compound & symmetry & case & method & calculated Eg [eV] \\
\hline
HgPb3Se2Te2 & Cmmm & under biaxial strain of +2.4% in the (010) plane & TPSS & 0.00 \\
Al4AsSb3 & I-42m & - & CAM-B3LYP & 4.18 \\
Cu2VAlO4 & P-3m1 & - & PBEsol+DMFT & 0.00 \\
Mg2SnCdSe4 & C2/m & (010) biaxial strain, ε∥ = +1.5%, ε⊥ = 0 & HSE06 & 0.82 \\